DFT results

| Compound | Symmetry | Case | Method | Remark | Result | expt. |
|---|---|---|---|---|---|---|
| Co | Fm-3m | (243) surface, unreconstructed, vicinal to (111) | DFT-PBEsol | not checked against measurements | surface energy 2.84 J/m^2 | Co (Fm-3m): mean surface energy 1.95 J/m² (solid-vapour, near melting point) |
| HfO2 | Pca21 | C on O's site next to Si on Hf's site, charge +1, spin 1/2, on the O site with 4 Hf at a mean 2.18 Å, about C1 symmetry, nucleus: Hf with 7 O at 2.03 to 2.27 Å, 3.47 Å from the atom with the most spin | r2SCAN on HSE06 geometries | the electron may be partly the host's own | local spin population from Voronoi analysis 0.011 electrons | - |